Computed values

a-(Bi2O3)0.168(Ga2O3)0.101(Al2O3)0.074(TeO2)0.658 by r²SCAN+rVV10 (remark: a learned potential made the glass) → density (d) 6.023 g/cm³, Young's modulus E 48.859 GPa, mean coordination of the cations 4.447, average distance between bonded atoms 2.044 Å, ΔE_f -1.491 eV per atom
amorphous Hf84Al9Zr7 oxide by r²SCAN+rVV10 (remark: a learned potential made the glass) → density (d) 8.852 g/cm³, Young's modulus E 151.201 GPa, mean coordination of the cations 6.302, average distance between bonded atoms 2.087 Å, ΔE_f -3.683 eV per atom
amorphous Al48Si36P16 oxide by r²SCAN+rVV10 (remark: a learned potential made the glass) → mass per unit volume 2.53 g/cm³
a-(SiO2)0.795(Al2O3)0.205 by r²SCAN+rVV10 (remark: a learned potential made the glass) → mass per unit volume 2.38 g/cm³
a-Ga2O3–In2O3–SnO2 (30.4 mol% Ga2O3, 29.6 mol% In2O3, 40 mol% SnO2) by r²SCAN+rVV10 (remark: a learned potential made the glass) → density (d) 6.194 g/cm³, Young's modulus E 110.767 GPa, mean coordination of the cations 5.263, average distance between bonded atoms 2.040 Å, ΔE_f -1.853 eV per atom
a-(HfO2)0.613(Al2O3)0.156(SiO2)0.231 by r²SCAN+rVV10 (remark: a learned potential made the glass) → density (d) 6.483 g/cm³, Young's modulus E 120.783 GPa, mean coordination of the cations 5.390, average distance between bonded atoms 1.971 Å, ΔE_f -3.418 eV per atom
a-Si0.95Al0.05O1.36N0.41 by a learned potential → mass per unit volume 2.475 g/cm³, atomic density 74.346 atoms/nm³, average cation CN 3.995
amorphous Zn76In24 oxide by r²SCAN+rVV10 (remark: a learned potential made the glass) → density (d) 6.048 g/cm³, Young's modulus E 99.531 GPa, mean coordination of the cations 4.433, average distance between bonded atoms 2.032 Å, ΔE_f -1.600 eV per atom
amorphous Al35La35Zr30 oxide by r²SCAN+rVV10 (remark: a learned potential made the glass) → density (d) 5.077 g/cm³, Young's modulus E 103.242 GPa, mean coordination of the cations 5.848, average distance between bonded atoms 2.192 Å, ΔE_f -3.558 eV per atom
a-Ge40Te43S17 (at.%) by r²SCAN+rVV10 (remark: a learned potential made the glass) → mass per unit volume 4.88 g/cm³
a-(SiO2)0.624(La2O3)0.176(HfO2)0.2 by r²SCAN+rVV10 (remark: a learned potential made the glass) → mass per unit volume 4.78 g/cm³
a-Ge36Sb31Te33 (at.%) by r²SCAN+rVV10 (remark: a learned potential made the glass) → mass per unit volume 5.79 g/cm³
amorphous Hf85Mg10Al5 oxide by r²SCAN+rVV10 (remark: a learned potential made the glass) → density (d) 8.935 g/cm³, Young's modulus E 156.811 GPa, mean coordination of the cations 6.284, average distance between bonded atoms 2.095 Å, ΔE_f -3.661 eV per atom
a-Si0.76La0.24O0.79N0.73 by r²SCAN+rVV10 (remark: a learned potential made the glass) → density (d) 3.808 g/cm³, Young's modulus E 113.009 GPa, mean coordination of the cations 4.669, average distance between bonded atoms 2.000 Å, ΔE_f -2.193 eV per atom
a-As26Te28Se46 (at.%) by r²SCAN+rVV10 (remark: a learned potential made the glass) → mass per unit volume 4.86 g/cm³
a-Si0.73Al0.27O0.61N0.84 by r²SCAN+rVV10 (remark: a learned potential made the glass) → density (d) 2.938 g/cm³, Young's modulus E 184.638 GPa, mean coordination of the cations 4.045, average distance between bonded atoms 1.743 Å, ΔE_f -1.847 eV per atom
a-Te90Ge10 by r²SCAN+rVV10 (remark: a learned potential made the glass) → density (d) 5.575 g/cm³, Young's modulus E 18.305 GPa, mean coordination 2.427, average distance between bonded atoms 2.786 Å, ΔE_f 0.107 eV per atom
a-(SiO2)0.87(MgO)0.13 by r²SCAN+rVV10 (remark: a learned potential made the glass; the cells have voids) → mass per unit volume 2.27 g/cm³
a-Sb19Te40.5Se40.5 (at.%) by a learned potential → mass per unit volume 5.411 g/cm³, atomic density 30.514 atoms/nm³, mean coordination number ⟨r⟩ 2.534
amorphous Hf75Si25 oxynitride with 45% N by r²SCAN+rVV10 (remark: a learned potential made the glass) → density (d) 8.379 g/cm³, Young's modulus E 155.345 GPa, mean coordination of the cations 5.474, average distance between bonded atoms 2.058 Å, ΔE_f -2.598 eV per atom
a-Si0.8Mg0.2O1.4N0.27 by r²SCAN+rVV10 (remark: a learned potential made the glass) → mass per unit volume 2.61 g/cm³
a-(ZnO)0.66(SiO2)0.25(WO3)0.09 by r²SCAN+rVV10 (remark: a learned potential made the glass) → density (d) 4.681 g/cm³, Young's modulus E 71.436 GPa, mean coordination of the cations 4.263, average distance between bonded atoms 1.887 Å, ΔE_f -2.097 eV per atom
amorphous Si76La18Y6 oxide by a learned potential → mass per unit volume 3.152 g/cm³, atomic density 66.888 atoms/nm³, average cation CN 4.615
a-(Al2O3)0.46(ZrO2)0.54 by r²SCAN+rVV10 (remark: a learned potential made the glass) → density (d) 4.220 g/cm³, Young's modulus E 151.294 GPa, mean coordination of the cations 5.329, average distance between bonded atoms 1.955 Å, ΔE_f -3.392 eV per atom
a-Ge14Se36S50 (at.%) by r²SCAN+rVV10 (remark: a learned potential made the glass) → mass per unit volume 3.17 g/cm³
a-(ZnO)0.605(In2O3)0.235(GeO2)0.16 by r²SCAN+rVV10 (remark: a learned potential made the glass) → density (d) 5.967 g/cm³, Young's modulus E 95.692 GPa, mean coordination of the cations 4.756, average distance between bonded atoms 2.049 Å, ΔE_f -1.675 eV per atom
a-(Al2O3)0.397(Ta2O5)0.328(HfO2)0.276 by r²SCAN+rVV10 (remark: a learned potential made the glass) → mass per unit volume 6.47 g/cm³
a-(SiO2)0.969(La2O3)0.031 by r²SCAN+rVV10 (remark: a learned potential made the glass) → density (d) 2.410 g/cm³, Young's modulus E 63.774 GPa, mean coordination of the cations 4.064, average distance between bonded atoms 1.672 Å, ΔE_f -3.007 eV per atom
amorphous Hf52Zr24Ta15Al9 oxide by r²SCAN+rVV10 (remark: a learned potential made the glass) → mass per unit volume 7.86 g/cm³
amorphous Si69B31 oxide by r²SCAN+rVV10 (remark: a learned potential made the glass) → density (d) 2.145 g/cm³, Young's modulus E 54.204 GPa, mean coordination of the cations 3.688, average distance between bonded atoms 1.556 Å, ΔE_f -2.858 eV per atom
a-(HfO2)0.644(La2O3)0.13(SrO)0.124(SiO2)0.102 by r²SCAN+rVV10 (remark: a learned potential made the glass) → mass per unit volume 7.47 g/cm³
a-(HfO2)0.32(TeO2)0.68 by r²SCAN+rVV10 (remark: a learned potential made the glass) → mass per unit volume 6.28 g/cm³